DFT results

Formula, Symmetry, System, Method, Remark, Result, expt.
PbBi₂RuO₆, "Pmm2, no. 25", -, r²SCAN, -, unit-cell parameter a 3.979 angstrom; lattice parameter b 7.342 angstrom; c-axis lattice parameter 5.627 angstrom; crystal density 8.307 g cm⁻³; mean nearest-neighbour distance 2.064 angstrom; minimum first-shell distance around Ru 1.793 angstrom, -
TiGeSi₂O₈, "P3m1, no. 156", at a pressure of 15 GPa, r²SCAN, -, unit-cell parameter a 5.208 angstrom; c-axis lattice parameter 9.029 angstrom; crystal density 2.386 g cm⁻³; mean nearest-neighbour distance 1.612 angstrom; minimum first-shell distance around Si 1.566 angstrom; longest Si–neighbour distance in the first coordination sphere 1.579 angstrom, -
TaMoS₂Se₂, "P6̄m2, no. 187", -, PBE+D3(BJ), -, unit-cell parameter a 3.289 angstrom; c-axis lattice parameter 12.30 angstrom; crystal density 7.188 g cm⁻³; mean nearest-neighbour distance 2.496 angstrom, -
Ta₁₀Ge₃Si₃, "Fmm2, no. 42", +1% uniaxial deformation along [100], r²SCAN, -, unit-cell parameter a 9.396 angstrom; lattice parameter b 11.94 angstrom; c-axis lattice parameter 9.279 angstrom; crystal density 13.47 g cm⁻³; mean nearest-neighbour distance 2.601 angstrom; minimum first-shell distance around Ta 2.561 angstrom, -
In₈Te₂Se₅S, -, "atomically thin sheet, in-plane uniaxial ε = +3%, ⊥ shortest lattice translation", GGA-PBEsol, -, unit-cell parameter a 4.027 angstrom; lattice parameter b 14.42 angstrom; mean nearest-neighbour distance 2.657 angstrom; thickness t measured between outermost atomic centres 5.613 angstrom; minimum first-shell distance around S 2.546 angstrom; longest S–neighbour distance in the first coordination sphere 2.555 angstrom, -
Ba₅MoCr₄O₁₅, "Amm2, no. 38", -, PBE+U, -, unit-cell parameter a 3.995 angstrom; lattice parameter b 5.708 angstrom; c-axis lattice parameter 28.64 angstrom, -
K₂Na₂OI₂, "I4/mmm, no. 139", at a pressure of 1 GPa, GGA-PBEsol, -, unit-cell parameter a 5.128 angstrom; c-axis lattice parameter 15.37 angstrom; crystal density 3.239 g cm⁻³; mean nearest-neighbour distance 2.553 angstrom; minimum first-shell distance around I 3.044 angstrom; longest I–neighbour distance in the first coordination sphere 3.044 angstrom, -
VSnS₄, "P2/m, no. 10", +0.8% uniaxial deformation along [001], PBE+D3(BJ), -, unit-cell parameter a 5.401 angstrom; lattice parameter b 3.435 angstrom; c-axis lattice parameter 6.318 angstrom; crystal density 4.220 g cm⁻³; mean nearest-neighbour distance 2.409 angstrom; minimum first-shell distance around V 2.370 angstrom, -
Zn₃Al₂Ge₃N₈, "Cmm2, no. 35", -, GGA-PBEsol, -, unit-cell parameter a 6.367 angstrom; lattice parameter b 6.371 angstrom; c-axis lattice parameter 8.907 angstrom; crystal density 5.332 g cm⁻³; mean nearest-neighbour distance 1.857 angstrom; minimum first-shell distance around Al 1.794 angstrom, -
NbMoS₄, "P6̄m2, no. 187", "(0001) biaxial strain, ε = +1%", PBE+D3(BJ), -, unit-cell parameter a 3.258 angstrom; c-axis lattice parameter 11.94 angstrom; crystal density 4.796 g cm⁻³; mean nearest-neighbour distance 2.441 angstrom; minimum first-shell distance around Mo 2.423 angstrom; longest Mo–neighbour distance in the first coordination sphere 2.423 angstrom, -
AgTaP₂, "R3̄m, no. 166", -, GGA-PBEsol, -, unit-cell parameter a 3.138 angstrom; c-axis lattice parameter 23.24 angstrom; crystal density 8.817 g cm⁻³; mean nearest-neighbour distance 2.585 angstrom, -
ZrTiO4, Pmn21, -, GGA-PBE, -, unit-cell parameter a 3.929 angstrom; lattice parameter b 6.279 angstrom; c-axis lattice parameter 9.368 angstrom; crystal density 2.918 g cm⁻³; mean nearest-neighbour distance 1.899 angstrom; minimum first-shell distance around Zr 1.977 angstrom, "ZrTiO4 (orthorhombic, Pbcn): density 5.15 g/cm³ (theoretical density from unit cell)"
Tm₃Mn₃Sb₄, "Fdd2, no. 43", -, GGA-PBE, -, unit-cell parameter a 13.65 angstrom; lattice parameter b 13.90 angstrom; c-axis lattice parameter 9.735 angstrom, -
WMoSe₂Te₂, "P3m1, no. 156", "(0001) biaxial strain, ε = -1%", PBE+D3(BJ), -, unit-cell parameter a 3.348 angstrom; c-axis lattice parameter 13.23 angstrom; crystal density 8.961 g cm⁻³; mean nearest-neighbour distance 2.591 angstrom; minimum first-shell distance around Mo 2.529 angstrom; longest Mo–neighbour distance in the first coordination sphere 2.701 angstrom, -
Ba₂SrSn₃O₉, "P4/mmm, no. 123", -, GGA-PBEsol, -, unit-cell parameter a 4.105 angstrom; c-axis lattice parameter 12.31 angstrom; crystal density 6.904 g cm⁻³; mean nearest-neighbour distance 2.216 angstrom; minimum first-shell distance around Ba 2.902 angstrom; longest Ba–neighbour distance in the first coordination sphere 2.929 angstrom, -
NbSn₂S₃Se₃, "P3m1, no. 156", -, PBE+D3(BJ), -, unit-cell parameter a 3.623 angstrom; c-axis lattice parameter 17.64 angstrom; crystal density 5.494 g cm⁻³; mean nearest-neighbour distance 2.602 angstrom; minimum first-shell distance around Sn 2.571 angstrom; longest Sn–neighbour distance in the first coordination sphere 2.666 angstrom, -
La2TiBiO6, R3, -, GGA-PBE, -, unit-cell parameter a 5.971 angstrom; c-axis lattice parameter 16.00 angstrom; crystal density 6.358 g cm⁻³; mean nearest-neighbour distance 2.129 angstrom, -
BaNi₂As₂, "C2/m, no. 12", -, GGA-PBE, -, unit-cell parameter a 12.33 angstrom; lattice parameter b 4.180 angstrom; c-axis lattice parameter 4.210 angstrom; crystal density 6.563 g cm⁻³; mean nearest-neighbour distance 2.566 angstrom; β (conventional cell) 109.4 °, -
Sc₃In₃AlN₇, "Cm, no. 8", -, r²SCAN, -, unit-cell parameter a 13.94 angstrom; lattice parameter b 3.197 angstrom; c-axis lattice parameter 7.817 angstrom; crystal density 6.199 g cm⁻³; mean nearest-neighbour distance 2.202 angstrom; β (conventional cell) 111.7 °, -
InAlP₂, "P4̄m2, no. 115", -, GGA-PBE, -, unit-cell parameter a 4.043 angstrom; c-axis lattice parameter 5.733 angstrom; crystal density 3.610 g cm⁻³; mean nearest-neighbour distance 2.442 angstrom, -
W₃MoFe₈, "P3m1, no. 156", -, GGA-PBE, doubtful, unit-cell parameter a 4.665 angstrom; c-axis lattice parameter 7.779 angstrom; crystal density 12.39 g cm⁻³; mean nearest-neighbour distance 2.444 angstrom; minimum first-shell distance around Fe 2.276 angstrom; longest Fe–neighbour distance in the first coordination sphere 2.388 angstrom, -
MgZn2O3, P3m1, -1.5% biaxial strain in the (0001) plane, GGA-PBE, -, unit-cell parameter a 3.246 angstrom; c-axis lattice parameter 15.95 angstrom; crystal density 4.634 g cm⁻³; mean nearest-neighbour distance 1.986 angstrom; minimum first-shell distance around Mg 1.970 angstrom; longest Mg–neighbour distance in the first coordination sphere 1.993 angstrom, -
Sm3Co8Sn4, P63mc, -, GGA-PBE, -, unit-cell parameter a 8.984 angstrom; c-axis lattice parameter 7.516 angstrom, -
Bi3SbPO4Cl, Cm, -, GGA-PBE, -, unit-cell parameter a 12.68 angstrom; lattice parameter b 3.854 angstrom; c-axis lattice parameter 8.036 angstrom; crystal density 7.611 g cm⁻³; mean nearest-neighbour distance 2.347 angstrom; β (conventional cell) 102.3 °, -